We ran r2SCAN+SOC on Hf₃NbAl₂C₂ (space group P3m1) and found that its density of states N(E) averaged over approximately E_F ± 0.2 eV is 0.316 states/eV per atom.